{"formula": "Hf₂TiS₃Se₃", "sg": "R3", "xc": "rVV10", "lowest optical phonon at the zone centre (negative if imaginary) [cm⁻¹]": 54.11}
{"formula": "YNbO₄", "sg": "I4₁/amd", "case": "applied [100]–[001] shear of +3%", "xc": "r2SCAN", "lowest optical phonon at the zone centre (negative if imaginary) [cm⁻¹]": 86.59, "mean electronic relative permittivity": 3.771, "long-wavelength refractive index (mean over directions)": 1.942}
{"formula": "Fe2Ga", "sg": "I4/mcm", "xc": "SevenNet-l3i5 (machine-learned potential)", "lowest optical phonon at the zone centre (negative if imaginary) [cm⁻¹]": -76.67}
{"formula": "ordered PbS₀.₂₅Se₀.₅Te₀.₂₅", "sg": "P4/mmm", "case": "(001) biaxial strain, ε = +0.5%", "xc": "LDA", "lowest optical phonon at the zone centre (negative if imaginary) [cm⁻¹]": -54.63}
{"formula": "Hf₃NbN₃", "sg": "R3m", "xc": "r2SCAN", "lowest optical phonon at the zone centre (negative if imaginary) [cm⁻¹]": 65.79}
{"formula": "GaAlNP", "sg": "Pmc21", "xc": "r2SCAN", "lowest optical phonon at the zone centre (negative if imaginary) [cm⁻¹]": 97.28, "mean lattice thermal conductivity at 300 K [W/(m K)]": 37.06, "mean lattice thermal conductivity at 300 K with a single isotope of each element [W/(m K)]": 37.82}
{"formula": "Ga2AlAsSb2", "sg": "Imm2", "xc": "PET-OMat-S (machine-learned potential)", "lowest optical phonon at the zone centre (negative if imaginary) [cm⁻¹]": 56.55}
{"formula": "W₅Nb₃", "sg": "P-4m2", "xc": "PBEsol", "lowest optical phonon at the zone centre (negative if imaginary) [cm⁻¹]": 86.81, "resistivity from phonons at 300 K (in the basal plane) [μΩ cm]": 47.51, "resistivity from phonons at 300 K (along c) [μΩ cm]": 44.33, "electron-phonon coupling constant λ": 0.699, "electrons' mean free path at 300 K [nm]": 3.070}
{"formula": "Cd2ZnSeTe2", "sg": "I-4m2", "case": "+2.4% shear strain between [001] and [100]", "xc": "PET-OMat-S+D3(BJ) (machine-learned potential)", "lowest optical phonon at the zone centre (negative if imaginary) [cm⁻¹]": 36.36}
{"formula": "Cu₂CrS₄", "sg": "P-42m", "case": "(001) plane strained biaxially by +2%, remaining dimensions unchanged", "xc": "r2SCAN+rVV10", "lowest optical phonon at the zone centre (negative if imaginary) [cm⁻¹]": 96.33}
{"formula": "K2SnBrI3", "sg": "Immm", "xc": "PBEsol", "lowest optical phonon at the zone centre (negative if imaginary) [cm⁻¹]": -46.39}
{"formula": "HfIrGa₅", "sg": "P4/mmm", "xc": "PET-OMat-S (machine-learned potential)", "lowest optical phonon at the zone centre (negative if imaginary) [cm⁻¹]": 73.09}
{"formula": "HfAu", "sg": "P4/nmm", "case": "same cell size and shape as TaAu", "xc": "r2SCAN", "lowest optical phonon at the zone centre (negative if imaginary) [cm⁻¹]": 68.57}
{"formula": "Cu₂InScSe₃S", "sg": "P1", "xc": "r2SCAN", "lowest optical phonon at the zone centre (negative if imaginary) [cm⁻¹]": 56.83}
{"formula": "Ga₄N₃As", "sg": "P3m1", "case": "[1-100] axis strained uniaxially by +3%", "xc": "PBEsol", "lowest optical phonon at the zone centre (negative if imaginary) [cm⁻¹]": 51.63}
{"formula": "KSc₂NbO₆", "sg": "R3", "xc": "MACE-MPA-0 (machine-learned potential)", "lowest optical phonon at the zone centre (negative if imaginary) [cm⁻¹]": 121.0}